Simulation summary

Crystal & Space group & Case & Theory & Remark & Surface formation energy [J/m^2] \\
\hline
Co$_{2}$PtNi & I4/mmm & (100) surface, 7.2 Å thick layer & HSE06 & doubtful: it includes the strain energy of another functional's geometry & 1.5 \\
Pd$_{3}$Ag$_{4}$ & Immm & (100) surface, 7.0 Å thick layer & r²SCAN+D3(BJ)-ATM & - & 1.6 \\
Ru$_{5}$Pt$_{4}$ & I4/mmm & (001) surface, 7.6 Å thick layer & r2SCAN & - & 2.7 \\
Ba$_{2}$MgAu & R3m & (11$\bar{2}$0) surface, 4.7 Å thick layer & PBEsol & - & 0.4 \\
thortveitite-type Ca$_{2}$As$_{2}$O$_{7}$ & - & (110) surface, 5.5 Å thick layer & MACE-MPA-0+D3(BJ) (machine-learned potential) & doubtful: the cells may differ in a second way, such as a distortion that only some of them made, so their differences needn't come from the stated change & 0.9 \\
ordered Mg$_{0.4}$Zn$_{0.6}$S & Imm2 & (100) surface, 7.7 Å thick layer & rMS-RPBEl & doubtful: it includes the strain energy of another functional's geometry & 0.4 \\
La4Y4Sc & I4/mmm & (101) surface, 9.1 Å film & HSE06 & doubtful: it includes the strain energy of another functional's geometry & 1.0 \\
Ti$_{2}$InN & R$\bar{3}$m & (11$\bar{2}$0) surface, 9.2 Å thick layer & PET-OMat-S (machine-learned potential) & - & 1.7 \\